hybrid DFT (HSE06) gives interstitial H near the interface of monoclinic HfO2(001) on amorphous SiO2 (4.7 Å into the monoclinic HfO2 from interface 1, bonded to 1 O at charge +1, bonded to 3 Hf at charge -1) (remark: one site in one model; a metastable level; the H stays a proton, with its electrons on the stack's own atoms; this method missed its lab check; includes rebonding) an optical level for charge -1 to 0, above the valence-band maximum of monoclinic HfO$_2$ of 0.96 eV, a reorganisation energy released in charge state 0 after vertical charge transition from -1 of 1.78 eV and an offset ΔQ of the potential energy minima in the configuration coordinate diagram, 0/-1 of 6.7 amu^½ Å.